Simulation summary

When TaCo2Al (phase not stated) is measured, the saturation moment per atom is 0.375 μB (at 4.2 or 5 K). PBE predicts that TaCo2Al [P4/mmm, tetragonal] (ferromagnetic order) has a net magnetic moment of 0.41 μB per atom.

PET-MAD-S 1.6 (machine-learned potential) predicts that SnPb2C3 [Imm2, orthorhombic] has a shear modulus (Hill average) of 63.62 GPa, a Young's modulus (Hill average) of 156.4 GPa, a Poisson's ratio (Hill average) of 0.229, a longitudinal speed of sound in a polycrystal of 4.530 km/s, a transverse speed of sound in a polycrystal of 2.685 km/s and an elastic Debye temperature of 338.8 K.

MACE-MPA-0 (machine-learned potential) gives MgCdZn4O6 [P2/m, monoclinic] a lowest optical phonon at the zone centre (negative if imaginary) of 91.15 cm⁻¹.

LDA gives a sheet of GeSb2S2Te2 (-0.8% biaxial strain in its plane) a calculated band gap of 0.74 eV.